Simulation summary

Crystal & Space group & System & Functional & Remark & Result \\
\hline
bare Cu(111) & - & (cyclopentadienyl)tris(dimethylamido)hafnium adsorbed on a full inhibitor layer of acetic acid (bound by AcOH → C2H3O2* + ½ H2; 6.7 per nm²), 1.48 nm² cell & r²SCAN+rVV10 & - & closest-contact distance r$_{min}$ from adsorbate H to inhibitor H 2.28 Å; z(Hf, precursor) − z(top heavy atom, undisturbed layer) 4.3 Å; net charge of the adsorbed molecule by Bader charge analysis 0.01 e \\
W & Im$\bar{3}$m, No. 229 & jump of one solute Pd atom into a neighboring W vacancy, jump vector (0.5, 0.5, 0.5) in fractional coordinates, jump length 2.74 Å & PBEsol + a wind-force scattering model & the same calculation in r2SCAN missed its lab check; its sign is often wrong in transition metals & electromigration wind-force coefficient K, Z*$_{wind}$ × ρ, with j parallel to the jump vector (negative = force in the direction of electron flow) -201 micro-ohm cm \\
gaseous Ga(OH2) & - & name: aquagallium & ωB97M-V//ωB97X-D3(BJ) & - & Ga 4p contribution to the orbital from which the electron is removed in vertical ionisation 94 %; portion of the vertically ionised orbital falling outside the shells occupied in the free atoms 6 %; r$_{rms}$ of the orbital vacated on vertical ionisation 2.0 Å \\
a-InGaZnO$_4$ (low density, 4.75 g/cc) & - & In atom (with a share of the trapped electrons; neighbours O at 2.21, 2.21, 2.24 and 2.29 Å; nearest metal In at 3.14 Å; 1.76 Å from the defect) at an O vacancy (charge 0; the missing O was bonded to 3 In; nearest metals In at 1.8 Å, In at 1.9 Å, In at 2.3 Å, Ga at 3.2 Å and Zn at 3.6 Å) & HSE06 ΔSCF on r²SCAN geometries & not checked against measurements; a learned potential made the glass & ΔBE(In 3d) relative to the In mean in the defect-free film -0.27 eV \\
CH$_2$CHCH$_2$(ads) → CH$_2$CHCH(ads) + H(ads) on CoSi$_2$(111) (Si termination, Si precoverage 16.1 nm⁻²) & - & surface cell area 1.12 nm² & r²SCAN+rVV10//rev-vdW-DF2 & not checked against measurements & energy of reaction with all species adsorbed separately 0.18 eV \\
alpha-quartz SiO$_2$ & P3$_2$21, No. 154 & complex of a P-on-Si substitution and a S-on-O substitution, charge +1, atom: S with 1 P at 2.00 Å and 1 Si at 2.13 Å, part of the defect & HSE06 ΔSCF on r²SCAN geometries & such values missed their lab check, which had only other elements & S 2p core-level binding energy shift relative to substitutional S on the O site in charge state 0 2.01 eV \\
the gas-phase dissociation SiH2Et⁻ → SiHEt⁻ + H & - & - & ωB97M-V//ωB97X-D3(BJ) & not checked against measurements & D(0 K) 3.35 eV \\
Ru & P6$_3$/mmc, No. 194 & Cu on Ru's site at the prismatic ⟨a⟩ edge dislocation, b = 1/3⟨11-20⟩, line direction [0001], slip plane (1$\bar{1}$00), one defect per 8.5 Å of dislocation line & RPBE on PBEsol geometries & the same calculation in r2SCAN missed its lab check in other metals & defect–dislocation interaction energy, with attraction counted as positive 0.74 eV \\
monoclinic HfO2 & P21/c & Cu on Hf's site, net spin 2 μB at charge +1 and 1 μB at charge 0 & DD-r²SCAN & the same atoms are lower as another defect; the spin is unsure; such values missed their lab check & vertical PL energy, conduction band electron captured by the defect at q = +1 4.63 eV \\
*MoO$_2$Cl$_2$ → *MoOCl$_2$ + *O on Mo(110) predosed with chlorine to 8.0 atoms nm⁻² & - & surface cell area 1.12 nm² & harmonic transition-state theory on rev-vdW-DF2 & this method missed its lab check on clean surfaces' barriers; the saddle has no imaginary mode on a rigid slab; the layer rearranges into a higher form than its reference, and a lower one may exist; may be too fast, as any rise to the separated fragments isn't counted & log10 of the reactive sticking probability at 300 °C, assuming no blocking by the layer -0.3 \\
F-terminated Si$_{0.5}$Ge$_{0.5}$(100)-(2×1) surface with one F per dimer atom & - & etch step (*Ge)SiF3 → *GeF + SiF2(g) (SiF2 leaving; once the site has reacted with 2 F2), initial Si site coordination: 3 F at 1.56/1.59/1.59 Å + 1 Ge at 2.36 Å, A$_{cell}$ = 1.22 nm² & rev-vdW-DF2//r²SCAN+rVV10 & r2SCAN+rVV10 missed its lab check on desorption; one random arrangement of the alloy; other bonds change too & reaction energy to the separated products 2.85 eV \\
gas-phase dissociation SiF3(OPh) → SiF2(OPh) + F & - & - & ωB97M-V//ωB97X-D3(BJ) & not checked against measurements & D_0 7.04 eV \\
TiSi$_2$ & Cmcm, No. 63 & W-on-Si substitution, Si 4c site with nearest-neighbor Si at 2.38 Å & r²SCAN + defect scattering theory & not checked against measurements & average residual resistivity per at.% over crystal directions, dilute limit 38.2 μΩ cm per at.%; specific residual resistivity along the a axis (dilute limit) 29.4 μΩ cm per at.%; b-axis residual resistivity per atomic percent in the dilute limit 61.9 μΩ cm per at.%; c-axis residual resistivity per atomic percent in the dilute limit 23.4 μΩ cm per at.% \\
beta-Si$_3$N$_4$ & - & complex of a C-on-Si substitution and a Ge-on-Si substitution, charge 0, atom: N with 1 C at 1.50 Å, 1 Si at 1.76 Å and 1 Ge at 1.84 Å, 1.5 Å from the defect & HSE06 ΔSCF on r²SCAN geometries & such values missed their lab check & N 1s XPS chemical shift vs. the equivalent site in the defect-free crystal 0.59 eV; N 1s core-level shift with respect to the site-averaged pristine bulk value 0.29 eV \\
F-terminated Si(100)-(2×1), one F per dimer atom & - & etch step (*Ge)(*Si)SiF2 + HF(g) → (*Si)SiF3 + *GeH (HF breaking the Si-Ge back bond; once the site has reacted with 1 F2; Ge in place of one of the site's Si neighbours), 1.18 nm² surface cell & HSE06-D3(BJ)//r²SCAN+rVV10 & r2SCAN+rVV10 missed its lab check on barriers & activation energy from the adsorbed state 1.47 eV; apparent activation barrier relative to the separated reactants 1.21 eV; E$_a$,rev 2.13 eV; largest cumulative energy rise between any state and a later one on the reaction pathway 1.47 eV \\
Al4Ca & I4/mmm & stoichiometric crystal & r²SCAN + transition-state theory with r²SCAN vibrations & this method missed its lab check on diffusion in compounds; a lower path may exist & local Arrhenius slope −k$_B$ ∂ln D/∂(1/T) at 300 °C for net-transport, non-tracer D of Al along c 1.00 eV; base-10 logarithm of the net-transport diffusion coefficient of aluminum along [001], as distinct from its tracer value, in cm²/s at 100 °C -16.2; base-10 logarithm of the net-transport diffusion coefficient of aluminum along [001], as distinct from its tracer value, in cm²/s at 300 °C -11.6; base-10 logarithm of the net-transport diffusion coefficient of aluminum along [001], as distinct from its tracer value, in cm²/s at 400 °C -10.2; D$_0$,c(Al), net-transport diffusivity, not tracer 0.002 cm²/s; activation volume ΔV* of the net-transport diffusion coefficient of Al along c (not the tracer coefficient) -0.05 atomic volumes \\
a-Al$_2$O$_3$ (7.2 OH/nm²) & - & reaction O-H* + Ti(NMe2)4 → O-Ti(NMe2)3* + HNMe2 (Ti(NMe2)4 = tetrakis(dimethylamido)titanium), 1.11 nm² supercell & rev-vdW-DF2//r²SCAN+rVV10 & r2SCAN+rVV10 missed its lab check on barriers; one patch of a glass that a learned potential made; other bonds change too; the slab has a lower form & activation barrier from the adsorbed state 0.35 eV; ΔE$_{TS}$ (vs. separated reactants) -0.99 eV \\
decomposition of surface-bound CH$_2$C(CH$_2$)C(CH)CH to CH$_2$C(CH$_2$)CCH* and CH* on Ru/Si-terminated CsCl-type RuSi (110) & - & - & RPBE//rev-vdW-DF2 & not checked against measurements; the surface itself rearranges & energy of reaction with all species adsorbed separately 0.69 eV \\
amorphous multicomponent oxide with In, Ga and Zn cations in a mole ratio of 4:2:3 & - & Ga atom (bonded to 4 O; 2.32 Å from the defect) at interstitial H (charge -1; as H on metal; nearest metals In at 1.8 Å, Ga at 2.3 Å, Ga at 2.7 Å, Zn at 2.8 Å and Zn at 3.0 Å) & LAK on r²SCAN geometries & such values missed their lab check; a learned potential made the glass; usually not the lowest form at this charge & nuclear quadrupole coupling constant C_Q of ⁷¹Ga 16.4 MHz \\
GaN & - & complex of an As-on-N substitution and a N vacancy, charge 0, spin 1/2, about Cs symmetry, nucleus: Ga with 4 N at 1.94 to 1.96 Å, 5.56 Å from the atom with the most spin, mean of 2 alike & DD-PBE0 on HSE06 geometries & the isotropic part lacks core polarization & ⁶⁹Ga isotropic hyperfine coupling 35.8 MHz; Ga-69 dipolar hyperfine constant A$_{dip}$ (A∥ = A$_{iso}$ + 2A_dip) 1.73 MHz \\
zinc blende AlP & F$\bar{4}$3m, No. 216 & H-on-P substitution, neutral, H relaxed off-center, resembling a vacancy-interstitial pair & PBEsol & - & H–Al distance for the 2 nearest Al atoms among the neighbors of H and of its initial site 1.81 Å; longitudinal force constant between H and each of the 2 nearest Al atoms neighboring it or its starting site 2.1 eV/Å²; H–P distance for the 4 nearest P atoms among the neighbors of H and of its initial site 3.11 Å; longitudinal force constant between H and each of the 4 nearest P atoms neighboring it or its starting site 0.9 eV/Å²; H–Al distance (3rd to 4th nearest Al among the neighbors of H and of its initial site) 3.15 Å; H–Al stretching force constant for the 3rd to 4th nearest Al among the neighbors of H and of its initial site 0.1 eV/Å² \\
CCCC adsorbed on the Ir(211) surface & - & - & rev-vdW-DF2 & this method missed its lab check & formation energy referenced to gas-phase CH$_4$ and H$_2$ 5.88 eV \\
ZnO & - & Au-on-Zn substitution, charge +2, spin 1/2, about Cs symmetry, nucleus: O with 3 Zn at 1.95 to 2.06 Å and 1 Au at 2.01 Å, 3.48 Å from the atom with the most spin, mean of 2 alike & DD-PBE0 on HSE06 geometries & - & isotropic hyperfine parameter a for ¹⁷O -3.81 MHz; b(¹⁷O) in A∥ = a + 2b -9.42 MHz; ¹⁷O quadrupole coupling constant -6.45 MHz; spin-up minus spin-down electron count in the atom's Voronoi cell 0.048 electrons \\